Simulation summary

compound	symmetry	method	result	experimental value
Y4Se3	R-3m	DFT-PBEsol	mass density 5.654 g/cm³; avg. NN distance r_NN 2.823 Å; unit cell dimension a 3.931 Å; lattice parameter c 39.00 Å; mean bond length between the Y site and its 6 nearest neighbours 3.029 Å	-
zinc-blende AlSb	-	DFT (LDA)	mass density 4.288 g/cm³; avg. NN distance r_NN 2.655 Å; unit cell dimension a 6.131 Å; mean bond length between the Sb site and its 4 nearest neighbours 2.655 Å	density 4.26 g/cm³ (300 K), a = 6.136 Å (sphalerite, 298 K)
HfNbN2	C2/m	DFT-PBEsol	mass density 11.10 g/cm³; avg. NN distance r_NN 2.227 Å; unit cell dimension a 12.60 Å; b-axis lattice constant 3.006 Å; lattice parameter c 7.745 Å; lattice angle β of the conventional cell 113.6 deg	-
BaMnSTe	Pmm2	DFT-PBEsol	mass density 5.211 g/cm³; avg. NN distance r_NN 2.656 Å; unit cell dimension a 4.397 Å; b-axis lattice constant 5.286 Å; lattice parameter c 9.651 Å; mean bond length between the Mn site and its 5 nearest neighbours 2.611 Å	-
HfO2	C2/m	DFT-r2SCAN	mass density 8.138 g/cm³; avg. NN distance r_NN 1.984 Å; unit cell dimension a 13.07 Å; b-axis lattice constant 3.950 Å; lattice parameter c 6.961 Å; lattice angle β of the conventional cell 107.1 deg	HfO2 (phase not stated): density 10.1 g/cm³
NaZn2Ge2	I4/mmm	DFT-r2SCAN	mass density 5.276 g/cm³; avg. NN distance r_NN 2.640 Å; unit cell dimension a 4.193 Å; lattice parameter c 10.70 Å; mean bond length between the Na site and its 16 nearest neighbours 3.304 Å	-
ZnAl2Se4	Fmm2	DFT-PBE	mass density 4.185 g/cm³; avg. NN distance r_NN 2.442 Å	ZnAl2Se4 (chalcopyrite type, I-4): density 4.37 g/cm³
BaSrZrHfO6	Pmmm	DFT (LDA)	mass density 7.047 g/cm³; avg. NN distance r_NN 2.220 Å; unit cell dimension a 4.111 Å; b-axis lattice constant 5.817 Å; lattice parameter c 5.820 Å; mean bond length between the Hf site and its 6 nearest neighbours 2.049 Å	-
Pb6C5Ge	P3m1	r2SCAN+rVV10	mass density 9.268 g/cm³; avg. NN distance r_NN 2.318 Å; unit cell dimension a 3.668 Å; lattice parameter c 21.16 Å; first-shell ⟨d⟩ at the Pb site 2.277 Å	-
Ru2Ga3	P6_3/mmc	DFT-PBEsol	mass density 8.906 g/cm³; avg. NN distance r_NN 2.465 Å; unit cell dimension a 3.384 Å; lattice parameter c 15.46 Å; first-shell ⟨d⟩ at the Ga site 2.486 Å	-
SnSrTi2O6	P4/mmm	DFT-PBE	mass density 5.384 g/cm³; avg. NN distance r_NN 2.133 Å; unit cell dimension a 3.944 Å; lattice parameter c 7.893 Å; mean bond length between the Sn site and its 12 nearest neighbours 2.801 Å	-
Ga3AlN3As	P3m1	DFT (LDA)	mass density 5.589 g/cm³; avg. NN distance r_NN 1.985 Å; unit cell dimension a 3.272 Å; lattice parameter c 11.31 Å; mean bond length between the As site and its 4 nearest neighbours 2.364 Å	-